| crystal | space group | system | theory | remark | result |
|---|---|---|---|---|---|
| shorted MIM structure with ruthenium-terminated RuAl(001) plates and a (001)-oriented P4mm BaTiO₃ insulator | - | 17 cation planes thick, ending in TiO2, CsCl-type RuAl strained to fit the film, abrupt single-domain model | r²SCAN+rVV10 | this method missed its lab check; the electrode is strained by up to 5.9%; carriers spilled into the film in r2SCAN+rVV10, so barriers and fields reflect a pinned band edge, not the interface; includes any change in the interface's bonding | change in the electron barrier on polarization switching (pointing away from the electrode minus toward it) 0.68 eV; change in the electron barrier on polarization switching (pointing away from the electrode minus toward it, scaled to a thick film) 0.93 eV; effective screening length 0.119 Å |
| polar orthorhombic Hf₀.₅Zr₀.₅O₂ (space group 29) with cation-site Sb at 6.25% and compensating O vacancies on 1.56% of the O sublattice | - | stress-free, one quasi-random Hf15Zr15Sb2O63 cell, uniform polarization reversal with oxygen crossing the cation planes, through Pbcm | r²SCAN+rVV10 | - | volume per cation site (at the transition state) 33.08 Å³; calculated band gap (at the transition state) 2.71 eV |
| scandium-doped tetragonal ZrO₂ (space group P42/nmc) with Sc on 6.25% of its cation sites and compensating vacancies on 1.56% of its O sites | - | clamped to the polar phase's (001) plane at 0% biaxial strain, in its own lowest orientation, one quasi-random Zr30Sc2O63 cell | PBEsol | the same calculation in r2SCAN+rVV10 missed its lab check | mean static permittivity (at fixed strain) 54.8; static permittivity normal to the film (at fixed strain, with its fourfold axis in the film's plane) 70.8; lowest principal static permittivity (at fixed strain) 20.3; middle principal static permittivity (at fixed strain) 66.3; highest principal static permittivity (at fixed strain) 78.0 |
| iridium (Ir) | Fm3̄m | under a constant hydrostatic pressure of 4 GPa, in tension along [111], other stresses relaxed, stress and strain counted from the hydrostatic state | PBEsol | not checked against measurements; in r2SCAN an instability sets in before the peak | ideal tensile strength (first peak of the true stress) 55.3 GPa; engineering tensile strain at the peak stress 17.5 % |